Calculated properties

Formula & Symmetry & Functional & Magnetic moment per atom [Bohr magnetons per atom] \\
\hline
EuRu$_2$SiP & I4mm, #107 & DFT-PBEsol & 1.34 \\